aqueous-phase reaction of H3PO4, aided by H3O⁺, with the silicon nitride model compound Si(NH2)3-N(SiH3)2 to break the Si–N bond, 3 further explicit waters, etchant at 1 mol/L, its parts already together, associative path by ωB97M-V/SMD//B3LYP-D4 (remark: this method missed its lab check; in ωB97M-V/SMD it lies below a neighboring minimum, so is no barrier from that side) => relative free energy of the second transition structure (H transfer) at 25 °C, with the sum of the isolated reactants set to zero -82.3 kJ mol⁻¹, TS4 Gibbs energy ΔG referenced to the separate reactants at 25 °C (transfer of hydrogen) -123.2 kJ mol⁻¹
dissociation of adsorbed CHCHCHCHCHO into adsorbed CHCHCHCCHO and H on Ir(111) by rev-vdW-DF2 => r(C···H) of the scissile bond in the transition structure 1.42 Å, TS imaginary mode frequency with a frozen slab (absolute value) 642 cm^-1, net QTAIM charge on the adsorbate in the transition state -0.69 e, ΔE_ZPE‡ for the forward reaction -0.17 eV
hydroxylated m-ZrO2(-111) with 4.5 bridging OH/nm², tetrakis(dimethylamido)hafnium adsorbed on a full inhibitor layer of trimethoxy(propyl)silane (bound by Si(nPr)(OMe)3 + H* → SiC5H13O2* + CH4O; 2.3 per nm²), 1.33 nm² cell by transition-state theory on r²SCAN+rVV10 (remark: not checked against measurements; with estimated vibrations) => log10 k_des (k_des in s⁻¹) for desorption of the intact molecule at 150 °C 12.4
interstitial O2 in an amorphous In–Ga–Zn oxide with atomic ratio In:Ga:Zn = 10:1:1, at a site beside a void where it rests at charge 0 as a triplet O2 molecule, with O bonded to In at 2.64 Å, and O bonded to no metal by DD-PBE0 (remark: a learned potential made the glass; not checked against measurements, and a related check on crystals missed; one site in one model; includes a lasting rearrangement of the glass) => U_eff -0.09 eV
Mo(NH3)Br4* rearrangement to Mo(HBr)(NH2)Br3* over Mo/N-terminated β-Mo2N(001) by harmonic transition-state theory on optB88-vdW//rev-vdW-DF2 (remark: the same calculation in rev-vdW-DF2 missed its lab check on barriers) => base-10 logarithm of the forward reaction rate constant in s⁻¹ at 200 °C -1.7, base-10 logarithm of the forward reaction rate constant in s⁻¹ at 300 °C 0.7, base-10 logarithm of the forward reaction rate constant in s⁻¹ at 400 °C 2.3, log10 of the reverse rate constant in s⁻¹ at 300 °C 10.2
the CsCl-type NiAl(110) / 3.4 N atoms per nm² / CsCl-type NiAl(110) junction, listed from the bottom up, close-packed rows parallel by DFT (r2SCAN) (remark: an idealized interface) => mean Bader net charge q of the N atoms in the interfacial layer -2.31 e, smallest distance between an nitrogen atom and any aluminum atom 1.93 Å, smallest distance between an nitrogen atom and any nickel atom 1.89 Å
clean α-Al2O3(0001) surface, ordered monolayer of the thiol C8H18S (R-SH → RS* + H*, R = octyl, H* on a surface anion), 2.56 molecules per nm², 1 per cell by rev-vdW-DF2 (remark: not checked against measurements) => energy change per molecule on reaction of the gas with the uncoated surface (negative if energy is released) -2.09 eV, reaction energy per unit area relative to the uncoated surface and gas-phase molecules (negative = favorable) -5.3 eV/nm²
α-quartz silicon(IV) oxide (space group No. 154), oxygen self-interstitial (O_{i}), charge -1, spin 1/2, about C1 symmetry, nucleus: O with 2 Si at 1.69 to 1.80 Å, part of the defect, 1.98 Å from the atom with the most spin by hybrid DFT (HSE06) => ¹⁷O principal hyperfine coupling constant (smallest in magnitude) 63.9 MHz, principal component of A(¹⁷O) with the second-largest magnitude 64.3 MHz, ¹⁷O A-tensor eigenvalue of largest magnitude -178 MHz, core spin-polarisation contribution to A_iso(¹⁷O) 69.0 MHz
melt-quenched amorphous InGaZnO4 (quench rate 3 K/ps), In atom (bonded to 6 O; 3.47 Å from the defect) at interstitial H (charge -1; as H on metal; nearest metals Zn at 1.6 Å, Zn at 1.7 Å, Ga at 2.7 Å, In at 2.9 Å and In at 3.3 Å) by DFT (r2SCAN) (remark: such values missed their lab check, which had only other elements; a learned potential made the glass; usually not the lowest form at this charge) => ¹¹⁵In NMR quadrupolar coupling parameter C_Q -278 MHz, electric field gradient asymmetry parameter 0.27
HBr/fluorinated rutile-SnO2(110) (F_t 4.7 nm⁻², F_br 4.7 nm⁻²), coverage 0.78 per nm², intact by ωB97M-V//r²SCAN+rVV10 (remark: not checked against measurements; depends on the slab's thickness) => adsorption energy, defined as E(adsorbate/surface) − E(surface) − E(free adsorbate) -0.30 eV
initially clean NiSi(010) (Pnma setting, b the shortest axis) after adsorption of 3.5 Cl/nm², removal of one surface atom as NiCl2(g), 1.13 nm² cell by r²SCAN+rVV10 (remark: not checked against measurements; an upper bound; the starting surface has a lower form) => E_rem, lowest value among the sites found, any ligands sourced from the surface 4.88 eV
nitrogen incorporated in place of oxygen in an amorphous oxide of In, Ga and Zn in the atomic ratio 1:1:2, at an O site originally bonded to Ga at 1.84 Å, Ga at 1.88 Å, Zn at 1.97 Å by HISS (remark: a learned potential made the glass; not checked against measurements, and a related check on crystals missed; a single hole may be bound too weakly; one site in one model; includes a lasting rearrangement of the glass) => U_eff -0.07 eV
reactant complex of the gas-phase reaction MoH2Cp2 + SiH3NHSiH3 → MoH(N(SiH3)2)Cp2 + H2, singlet; second reactant: a molecular model of an imide bridge; surface modeled: silicon nitride by ωB97X-D3(BJ) => entropy relative to the separated reactants at 298 K and 1 bar -162.1 J/(mol K), total Hirshfeld charge of the reactant 1 fragment 0.10 e
gas-phase reaction AlH(CH3)I → AlHI + CH3 by CCSD(T)//PBE0-D3(BJ) (remark: not checked against measurements) => heat of reaction, ΔH, at 298 K 338.5 kJ mol⁻¹
gas-phase reaction SiMe3(NHSiMe3) + H2O → SiMe3(OH) + SiMe3(NH2) by PBE0-D3(BJ) (remark: not checked against measurements) => ΔrH(298 K) -25.5 kJ mol⁻¹, reaction entropy ΔSr (298 K, 1 bar) 37 J/(mol K)
gas-phase dissociation VCl3(NMe2) → VCl3 + NMe2 by PBE0-D3(BJ)//ωB97X-D3(BJ) (remark: not checked against measurements) => BDE at 0 K 2.66 eV